DFT results

crystal, symmetry, case, method, PBEsol band gap [eV]
Co₅Ti, Cmmm, compare: mixture, PBEsol, 0.00
BeMgSi₂P₄, I4̄, compare: mixture, PBEsol, 1.15
TiGeO₄, I4₁md, compare: mixture, PBEsol, 1.35
X2-Sc₂SiO₅, -, compare: mixture, PBEsol, 4.58